{"formula": "amorphous form of InGaZnO4", "case": "O atom (bonded to 1 In, 1 Ga and 1 Zn; 3.41 Å from the defect) at interstitial H (charge -1; as a hydroxyl; nearest metals Zn at 2.4 Å, Ga at 2.4 Å, Zn at 2.7 Å, In at 3.1 Å and In at 3.3 Å)", "xc": "LAK on r2SCAN geometries", "remark": "such values missed their lab check; a learned potential made the glass; metals trap two of the electrons, and in HSE06 such forms are almost never as stable as charge +1; includes a lasting rearrangement of the glass", "C_Q (e²qQ/h) of ¹⁷O [MHz]": 3.63}